With r²SCAN, we obtain for GeTiO4 (Cc) a minimum optical phonon frequency ω_min at the Γ point (imaginary modes negative) of 20.97 1/cm, an orientationally averaged electronic relative permittivity ε_r,∞ of 2.655 and a mean long-wavelength refractive index of 1.630.

Calculations on CdZnIn4O8 (R3m) with PET-MAD-S 1.6 (machine-learned potential) yield an incompressibility of 149 GPa.